formula	symmetry	case	theory	result
In4Bi	P-3m1	+1.2% shear strain between [0001] and [11-20]	DFT (PBEsol)	mean density of states in a window of roughly ±0.2 eV centred on EF 0.421 states/eV per atom; strain energy 0.162 meV atom⁻¹; σ_shear 0.152 GPa
Mn2Pb3Se3Te2	R-3m	-	PET-OMat-S (machine-learned potential)	cell volume per atom 27.7 Å^3/atom